Simulation summary

1. O vacancy near the interface of orthorhombic Hf0.5Zr0.5O2(100) on amorphous SiO2, 5.9 Å into the orthorhombic Hf0.5Zr0.5O2 from interface 1, at a site bonded to 1 Hf + 2 Zr: HSE06 (remark: one site in one model; this method missed its lab check) isotropic hyperfine coupling constant A_iso of the 91Zr nucleus with the most spin density, charge state -1 39.1 MHz
2. H_i near the a-ZrO2/a-Al2O3 interface, 5.8 Å into the amorphous ZrO2 from interface 2, bonded to 1 O at charge +1, bonded to 2 Zr at charge -1: HSE06 (remark: one site in one model; the H stays a proton, with its electrons on the stack's own atoms; this method missed its lab check) isotropic hyperfine coupling constant A_iso of the 91Zr nucleus with the most spin density, charge state 0 16.6 MHz